Compound  System  Theory  Remark  Result
Mo(110)/w-AlN(0001)/Mo(110) capacitor in short circuit  8 cation planes thick, bcc Mo strained to fit the film, abrupt single-domain model, polarized from bottom to top, with one N moved from the film's outermost layer into the electrode at the bottom interface, one per 42 Å², neutral cell  r²SCAN+rVV10  not checked against measurements  number of electrons donated by the defect to the bottom electrode's own atoms (Bader analysis) -0.56; electron donation from the defect to the top electrode (TE) atoms by Bader partitioning -0.12; Bader charge of the moved N -1.35 e; depth of the moved N past the electrode's first metal plane 1.06 Å
shorted FeCAP made of (001)-oriented Pca21 Hf0.5Zr0.5O2 and (111)-oriented, tantalum-terminated TaN electrodes  8 cation planes thick, ordered alloy, rock-salt TaN strained to fit the film, abrupt single-domain model, polarization counted from cubic fluorite, polarized from bottom to top, with one O vacancy in the outermost layer at the bottom interface, one per 79 Å², neutral cell  r²SCAN+rVV10  not checked against measurements; an electrode reconstructed  number of electrons donated by the defect to the bottom electrode's own atoms (Bader analysis) 1.04; electron donation from the defect to the top electrode (TE) atoms by Bader partitioning -0.01